Simulation summary

Task: estimate the MACE-MPA-0 (machine-learned potential) result for Pt$_{2}$Co$_{4}$Fe$_{2}$Mn (P3m1) (biaxial ε$_{∥}$ = -2%, (0001) plane).
Answer: energy difference ΔE with respect to the unstrained lattice 11.66 meV per atom and average of the two in-plane principal stresses (tension taken as positive) -7.733 GPa

Q: What does PET-OMat-S (machine-learned potential) give for Pt8Sn (I4/mmm) (+0.8% biaxial strain in the (110) plane)?
A: The energy difference ΔE with respect to the unstrained lattice is 0.589 meV per atom and the average of the two in-plane principal stresses (tension taken as positive) is 0.693 GPa.

Q: What does PET-OMat-S (machine-learned potential) give for tetragonal U$_{3}$Si (biaxial ε$_{∥}$ = +1.6%, (100) plane)?
A: The energy difference ΔE with respect to the unstrained lattice is 8.334 meV per atom and the average of the two in-plane principal stresses (tension taken as positive) is 4.220 GPa.

Task: estimate the SevenNet-0 (machine-learned potential) result for TiMo3 (R-3m) (+3% biaxial strain in the (11-20) plane).
Answer: energy difference ΔE with respect to the unstrained lattice 13.90 meV per atom and average of the two in-plane principal stresses (tension taken as positive) 4.761 GPa

Task: estimate the MACE-MPA-0 (machine-learned potential) result for alpha-SrSiO$_{3}$ (biaxial ε$_{∥}$ = -1%, (010) plane).
Answer: energy difference ΔE with respect to the unstrained lattice 1.377 meV per atom and average of the two in-plane principal stresses (tension taken as positive) -1.438 GPa

Task: estimate the SevenNet-0+D3(BJ) (machine-learned potential) result for orthorhombic SiS2 (Ibam) (-3% biaxial strain in the (010) plane).
Answer: energy difference ΔE with respect to the unstrained lattice 6.546 meV per atom and average of the two in-plane principal stresses (tension taken as positive) -1.513 GPa

Q: What does PET-OMAD-S (machine-learned potential) give for W$_{5}$Nb$_{4}$ (I4/mmm) (uniaxially strained by +1.2% along [110])?
A: The energy difference ΔE with respect to the unstrained lattice is 1.428 meV per atom and the longitudinal stress in uniaxial tension (+) or compression (−) is 2.344 GPa.

Q: What does PET-OMat-S+D3(BJ) (machine-learned potential) give for Mo$_{3}$S$_{4}$Se$_{2}$ (Cm) (biaxial ε$_{∥}$ = +3%, (001) plane)?
A: The energy difference ΔE with respect to the unstrained lattice is 9.705 meV per atom and the average of the two in-plane principal stresses (tension taken as positive) is 2.689 GPa.

Task: estimate the GFN1-xTB (tight binding) result for Al$_{5}$GaSbAs$_{5}$ (Pmm2) ([100]–[010] shear strain: +4.5%).
Answer: energy difference ΔE with respect to the unstrained lattice 2.554 meV per atom and σ$_{shear}$ 0.801 GPa

Task: estimate the MACE-MPA-0 (machine-learned potential) result for NbTiO$_{4}$ (I$\bar{4}$m2) ([100]–[001] shear strain: +6.75%).
Answer: energy difference ΔE with respect to the unstrained lattice 6.993 meV per atom and σ$_{shear}$ 2.791 GPa

Task: estimate the GGA-PBEsol result for PoSe$_{3}$ (Im$\bar{3}$m) ((001) biaxial strain, ε$_{∥}$ = +2.25%, ε$_{⊥}$ = 0) (remark: doubtful).
Answer: energy difference ΔE with respect to the unstrained lattice 12.12 meV per atom

Task: estimate the PET-OMat-S (machine-learned potential) result for Rh2O3(II)-type Fe2O3 (Pbcn) (+1% uniaxial strain along [100]).
Answer: energy difference ΔE with respect to the unstrained lattice 0.629 meV per atom and longitudinal stress in uniaxial tension (+) or compression (−) 1.996 GPa

Q: What does MACE-MPA-0 (machine-learned potential) give for TiZrPb$_{2}$O$_{6}$ (Pmm2) (biaxial ε$_{∥}$ = +1.5%, (001) plane)?
A: The energy difference ΔE with respect to the unstrained lattice is 1.129 meV per atom and the average of the two in-plane principal stresses (tension taken as positive) is 0.818 GPa.

Task: estimate the GGA-PBEsol result for Ga$_{4}$CoSc$_{5}$ (P4/mmm) ((001) biaxial strain, ε$_{∥}$ = -3%, ε$_{⊥}$ = 0) (remark: doubtful).
Answer: energy difference ΔE with respect to the unstrained lattice 21.85 meV per atom

Task: estimate the Stillinger-Weber (force field) result for ZnHg$_{5}$Se$_{5}$Te (P3) (biaxial ε$_{∥}$ = +3%, (0001) plane).
Answer: energy difference ΔE with respect to the unstrained lattice 13.63 meV per atom and average of the two in-plane principal stresses (tension taken as positive) 2.542 GPa

Q: What does MACE-MPA-0 (machine-learned potential) give for AlMn$_{3}$Cr$_{2}$ (P4/mmm) ((100) biaxial strain, ε$_{∥}$ = +1.5%, ε$_{⊥}$ = 0)?
A: The energy difference ΔE with respect to the unstrained lattice is 6.058 meV per atom and the average of the two in-plane principal stresses (tension taken as positive) is 5.277 GPa.